Computed values

Within MACE-MPA-0 (machine-learned potential), substitutional Ti on the Ga site (site 1 of 4) in InGa₄AlP₆ (P3m1, #156) (site fraction 1/12) is found to have a substitution energy of 0.2 eV.
Substitutional Sb on the W site in NbWO₄ (P6̄m2, #187) ((0001)-oriented, in-plane biaxial strain of +1.5%, 1 of 4 sites doped) was studied in PBE+D3(BJ) (remark: doubtful), where its substitution energy equals 5.3 eV.
Within DFT-PBEsol, Ga substituting for Ge in BeGeAs2 (R3m) (1 in 7) is found to have a substitution energy of -0.3 eV.
Within rSCAN, substitutional P on the As site in zinc-blende InAs (F4̄3m, #216) (site fraction 1/16) (remark: doubtful: it includes the strain energy of another functional's geometry) is found to have a substitution energy of 0.1 eV.
Within PET-OMAD-S (machine-learned potential), a substitutional Si atom in gray antimony (Sb) ((0001)-oriented, in-plane biaxial strain of +1.5%, 1 of 32 sites doped) is found to have a substitution energy of 0.8 eV.
Zn substituting for Cu (site 1 of 2) in Cu3AsSe4 (I-42m) (1 in 12) was studied in LAK (remark: doubtful: it includes the strain energy of another functional's geometry), where its substitution energy equals -0.8 eV.
Within DFT-PBEsol, substitutional S on the P site (next to 6 Os and 3 Zr) in ZrOsP (P31m, #157) (site fraction 1/9) is found to have a substitution energy of 1.1 eV.
Ni substituting for Pt in L12 TiPt3 (Pm-3m) (1 in 24) was studied in DFT-PBEsol, where its substitution energy equals 0.3 eV.
Substitutional P on the S site in 1T-VS₂ (site fraction 1/18) was studied in r2SCAN+D3(BJ), where its substitution energy equals 1.5 eV.
Substitutional Pb on the Ge site (site 1 of 3) in ordered Sn₀.₅Ge₀.₅ (P3m1, #156) (site fraction 1/12) was studied in LDA+SOC (remark: doubtful: it includes the strain energy of another functional's geometry), where its substitution energy equals 0.6 eV.
Substitutional Fe on the Cu site in LiYCu₄ (F4̄3m, #216) (site fraction 1/16) was studied in MACE-MPA-0 (machine-learned potential), where its substitution energy equals 0.7 eV.
Within DFT-PBE, Mn substituting for Fe in Fe (I4/mmm) (1 in 32) is found to have a substitution energy of -0.2 eV.
Substitutional O on the N site (next to 3 Hf and 3 Zr) in Hf₂Zr₂CN₃ (R3̄m, #166) (site fraction 1/12) was studied in WC (remark: doubtful: it includes the strain energy of another functional's geometry), where its substitution energy equals -1.1 eV.
Within MACE-MPA-0 (machine-learned potential), substitutional Ga on the Cd site in CdSnO₃ (R32, #155) (site fraction 1/6) is found to have a substitution energy of -1.0 eV.
Substitutional Ge on the Si site (site 2 of 4) in TiPt₃Si₄ (Pm, #6) (site fraction 1/16) was studied in WC (remark: doubtful: it includes the strain energy of another functional's geometry), where its substitution energy equals 0.4 eV.
Substitutional In on the Nb site in ordered Nb₀.₂₅Ta₀.₇₅O₂ (P4/mmm, #123) (site fraction 1/4) was studied in RPBE (remark: doubtful: it includes the strain energy of another functional's geometry), where its substitution energy equals -1.3 eV.